First-principles data

Within r²SCAN + harmonic transition-state theory, sulfur hopping between interstitial positions in cubic Mo3Si (space group Pm-3n) (under 1 bar of S2, as if the solution stayed dilute and no compound formed) (remark: not checked against measurements) is found to have a base-10 logarithm of the permeability in atoms per meter per second at 100 °C of -57.2, a base-10 logarithm of the permeability in atoms per meter per second at 400 °C of -23.7 and a base-10 logarithm of the permeability in atoms per meter per second at 800 °C of -8.1. Within RPBE + harmonic transition-state theory on rescaled r²SCAN geometries and vibrations, nitrogen hopping between interstitial positions in hexagonal Si3Ti5 (space group P6_3/mcm) (in the fastest direction, along [001], under 1 bar each of NH3 and H2, as if the solution stayed dilute and no compound formed) (remark: not checked against measurements; beyond the dilute limit, so only a formal value) is found to have a base-10 logarithm of the permeability in atoms per meter per second at 100 °C of 20.2, a base-10 logarithm of the permeability in atoms per meter per second at 400 °C of 21.5 and a base-10 logarithm of the permeability in atoms per meter per second at 800 °C of 22.3. Within r²SCAN+rVV10 + harmonic transition-state theory on rescaled r²SCAN geometries and vibrations, N migration by the interstitial mechanism in W2C (space group P-31m) (at rest N takes a site of C and pushes that atom out, in the fastest direction, within the (001) plane, under 1 bar each of NH3 and H2, as if the solution stayed dilute and no compound formed) (remark: not checked against measurements; the lowest interstitial has a host atom off its site, which may take a high barrier to reach; in the undisturbed crystal it would dissolve less, bind to vacancies more strongly and perhaps move faster; one saddle of the network is mostly a move of host atoms, with an assumed prefactor; reaching this path from the most stable site may cost more) is found to have a base-10 logarithm of the permeability in atoms per meter per second at 100 °C of -10.6, a base-10 logarithm of the permeability in atoms per meter per second at 400 °C of 4.3 and a base-10 logarithm of the permeability in atoms per meter per second at 800 °C of 11.4. Within r²SCAN+rVV10 + harmonic transition-state theory on rescaled r²SCAN geometries and vibrations, phosphorus hopping between interstitial positions in cubic CTi (space group Fm-3m) (at rest P takes a site of C and pushes that atom out, under 1 bar each of PH3 and H2, as if the solution stayed dilute and no compound formed) (remark: not checked against measurements; the lowest interstitial has a host atom off its site, which may take a high barrier to reach; in the undisturbed crystal it would dissolve less, bind to vacancies more strongly and perhaps move faster; a lower path may have been missed; reaching this path from the most stable site may cost more) is found to have a base-10 logarithm of the permeability in atoms per meter per second at 100 °C of -77.8, a base-10 logarithm of the permeability in atoms per meter per second at 400 °C of -32.8 and a base-10 logarithm of the permeability in atoms per meter per second at 800 °C of -11.8.